Calculated properties

With PBEsol, we obtain for a (001)-oriented surface of Ta₂VC₃ (tantalum vanadium carbide) (Immm) (18.5-Å-thick slab) a surface energy per unit area of 3.83 J m⁻².